Computed values

Compound, Symmetry, Case, Theory, Remark, Result
gas-phase reaction Zr(vinyl)Cl3 → ZrHCl3 + C2H2, -, -, transition-state theory on PBE0-D3(BJ), not checked against measurements; the saddle lies below the separated products, log10 k∞ (s⁻¹) at 200 °C -7.1; log10 k∞ (s⁻¹) at 300 °C -3.6; log10 k∞ (s⁻¹) at 400 °C -1.0
"ABC-type thermal ALD process for NbSi2 on Si-terminated NbSi2(10-12) (A = Nb(N(CH3)2)5, B = SiH4, C = H2)", -, "doses: 10 Pa for 2 s then 100 Pa for 10 s then 100 Pa for 10 s, with 5 s purges", a mean-field microkinetic model on optB88-vdW//rev-vdW-DF2 (worse than guessing on published processes), "this model missed its lab check; growth from the precursor alone may be false; the model has no sink for the precursor's carbon, so any that stays limits growth; saturation is unsure, as dense layers rebuild the surface; no growth of NbSi2, with solid SiC favoured; that may be false, as this functional puts deposition too far uphill", net growth per cycle (GPC) of Nb at 200 °C 0.00 atoms/nm²; net growth per cycle (GPC) of Si at 200 °C 0.00 atoms/nm²; net growth per cycle (GPC) of Nb at 300 °C 0.053 atoms/nm²; net growth per cycle (GPC) of Si at 300 °C 0.11 atoms/nm²
4H-carborundum, -, "silver interstitial (Ag(i)), spin magnetic moments of 0 and 1 μB in charge states +1 and 0, respectively", r2SCAN, one charge is never the lowest (negative U); such energies were too low in their lab check, "vertical photoionization energy for electron emission from charge state 0 1.46 eV; vertical PL energy, valence band hole captured by the defect at q = 0 1.14 eV"
an isolated pair of neutral Ba and Os atoms, -, "lowest electronic state found, relative to the separate atoms", scalar-relativistic PBE0, not checked against measurements, interatomic potential at 0.4 Å 8871.3 eV; interatomic potential at 0.45 Å 6168.6 eV; interatomic potential at 0.5 Å 4443.7 eV; interatomic potential at 0.6 Å 2457.1 eV; interatomic potential at 0.7 Å 1412.5 eV; interatomic potential at 0.8 Å 841.1 eV
a-InGaZnO (In:Ga:Zn = 3:2:1), -, "O atom (bonded to 1 In and 2 Ga; to 2 In and 2 Ga without the defect; 2.13 Å from the defect) at an O vacancy (charge +2; the missing O was bonded to 2 In and 1 Ga; nearest metals In at 2.2 Å, Ga at 2.3 Å, In at 2.6 Å, In at 3.0 Å and Ga at 3.4 Å)", HSE06 on r²SCAN geometries, such values missed their lab check; a learned potential made the glass, ¹⁷O QCC (C_Q) 5.06 MHz
dissociative electron attachment to gas-phase RuF3Cl yielding F⁻ and RuF2Cl, -, -, PBE0-D3(BJ)//ωB97X-D3(BJ), not checked against measurements; a ground state's spin is unsure, thermochemical threshold Eth(0 K) -0.09 eV
abstraction reaction SiH2I2 + H → SiH2I + HI in the gas phase, -, -, transition-state theory with Eckart tunneling on PW6B95-D3(BJ)//ωB97X-D3(BJ), -, base-10 logarithm of the limiting high-pressure rate constant k∞ in cm³ molecule⁻¹ s⁻¹ at 100 °C -11.8; base-10 logarithm of the limiting high-pressure rate constant k∞ in cm³ molecule⁻¹ s⁻¹ at 200 °C -11.5; base-10 logarithm of the limiting high-pressure rate constant k∞ in cm³ molecule⁻¹ s⁻¹ at 300 °C -11.2; base-10 logarithm of the limiting high-pressure rate constant k∞ in cm³ molecule⁻¹ s⁻¹ at 400 °C -11.0
a-InGaZnO (In:Ga:Zn = 1:3:2), -, "O atom (neighbours Ga at 1.85 Å (which has 4 O), Ga at 1.88 Å (4 O), In at 2.12 Å (5 O); 2.57 Å from the defect) at an O vacancy (charge 0; the missing O was bonded to 1 In, 1 Ga and 1 Zn; nearest metals Zn at 1.5 Å, Ga at 1.6 Å, In at 2.5 Å, Ga at 3.1 Å and Ga at 3.1 Å)", r²SCAN ΔSCF, not checked against measurements; a learned potential made the glass, core-electron binding energy shift ΔCEBE of O 1s from the O mean in the defect-free film 0.60 eV
5-layer stack of BN in Ab Ba Cb Bc Cb stacking, -, "stacking listed bottom to top, anions in uppercase", optB86b-vdW, not checked against measurements, "lattice const. (fixed to the 1L value) 2.510 Å; binding energy per pair of adjacent layers 25.41 meV/Å^2; out-of-plane potential difference (top minus bottom, in vacuum) -147.7 mV; out-of-plane 2D polarization (positive upward) -1.308 pC/m"
the gas-phase reaction Ni(PMe3)4 → Ni(PMe3)3 + PMe3, -, -, a collision-limit estimate on r²SCAN-D4//PBE0-D3(BJ), not checked against measurements, common logarithm of an upper bound on the high-pressure-limit rate constant in s⁻¹ at 200 °C 4.7; common logarithm of an upper bound on the high-pressure-limit rate constant in s⁻¹ at 300 °C 7.6; common logarithm of an upper bound on the high-pressure-limit rate constant in s⁻¹ at 400 °C 9.7
"Ta_3 on low-temperature (α) cristobalite SiO2(101), 4.9 F·nm⁻²", -, "putative global minimum, unreacted with the surface", rev-vdW-DF2, the same calculation in r2SCAN+rVV10 missed its lab check; rests on an intact structure that is metastable against reacting with the surface; the flat form isn't level, cluster binding energy per atom vs. separated adatoms on the surface (positive = bound) 3.93 eV; E_form per atom (vs. bulk metal) 4.15 eV; energy released per atom on forming the adsorbed cluster from free gas-phase atoms (positive if exothermic) 4.11 eV
bare TiN(100), -, "reaction MoCl5 → MoCl4* + Cl* at a full inhibitor layer of hexafluoroacetylacetone (enol) (bound by Hhfac → C5HO2F6* + ½ H2; 2.8 per nm²), 1.78 nm² cell, gas at 10 Pa", transition-state theory on rev-vdW-DF2//r²SCAN+rVV10, "not checked against measurements; a product has no bond to the surface, and might desorb; an unconfirmed saddle; other bonds change too; with estimated vibrations", "lg(k_rev/s⁻¹), T = 400 °C 1.4"
Si28B24N54C8H10 model of amorphous SiBCN with 8 at.% hydrogen, -, one CH4 molecule, PBE0-D3(BJ) on r²SCAN+rVV10 geometries, "not checked against measurements; the glass is a bond-switching model; for the intact gas, which may also react with the glass", "median Ea for permeation (highest transition state on the easiest route through the glass vs. the free gas, n = 5 cells) 1.77 eV"
amorphous Al2O3 slab terminated by 7.2 F per nm², -, "full inhibitor layer of aniline (bound by aniline → aniline*), lateral cell area 1.11 nm², 0.9 molecules per square nanometre", transition-state theory on optB88-vdW//r²SCAN+rVV10, r2SCAN+rVV10 missed its lab check on layers' densities and losses; one more molecule would fit; one patch of a glass that a learned potential made; the slab has a lower form, base-10 logarithm of the rate constant for desorption of the intact molecule in s⁻¹ at 150 °C -5.1; base-10 logarithm of the rate constant for desorption of the intact molecule in s⁻¹ at 250 °C -0.6; base-10 logarithm of the rate constant for desorption of the intact molecule in s⁻¹ at 350 °C 2.4; base-10 logarithm of the rate constant for desorption of the intact molecule in s⁻¹ at 450 °C 4.5
gas-phase reaction CH3C(CH3)C(CH3)CH3 → dmbd + H2, -, "dmbd: 2,3-dimethylbutadiene", CCSD(T)//PBE0-D3(BJ), the same calculation in ωB97M-V missed its lab check on main-group barriers, "one-step enthalpy of activation, 298 K 261.6 kJ mol⁻¹"
trimolybdenum silicide (Mo3Si), #223, -, PBEsol + non-self-consistent spin-orbit coupling on rescaled r²SCAN geometries, -, Fermi-level density of states D(EF) of the bulk crystal 0.446 states/(eV atom)